According to TASK on r²SCAN geometries, titanium-doped Zn₂SnO₄ (P₄₁₂₂) with Ti substituting on 6.25% of Sn sites (7.7×10²⁰ cm⁻³) (periodic array of neutral dopants, at the undoped r2SCAN lattice, no spin-orbit coupling) (remark: not checked against measurements) has a ratio of doped to pristine conduction band velocity where E_F would lie with one electron per dopant, corrected for the array's zone folding of 0.84, a spectral weight of the unfolded conduction band at the hypothetical E_F for n = N_dopant of 66 %, a Ti-projected weight of the conduction band at the E_F expected for one electron per dopant of 25 % and a fraction of the conduction band on the replaced host atom prior to doping, at the filling level for one electron per dopant of 1.5 %.

According to r²SCAN+rVV10//rev-vdW-DF2, H abstraction from N₂H₄* forming NH₂NH* and H* on Mo(110) functionalized with 2.3 acac per nm² (1.75 nm² cell, acac: acetylacetonate) (remark: the same calculation in rev-vdW-DF2 missed its lab check on clean surfaces' barriers; the layer has a lower arrangement that the search missed) has a forward activation barrier from the adsorbed reactant of 1.01 eV and a reverse E_a relative to isolated adsorbed products of 2.08 eV.